Crystal  Space group  System  Theory  Remark  Density of states within about 0.2 eV of the Fermi energy [states/eV per atom]
tetragonal Al₅Cu₃Pt₂  P4/mmm, #123  -0.75% equibiaxial strain in (001)  GGA-PBE  doubtful  0.281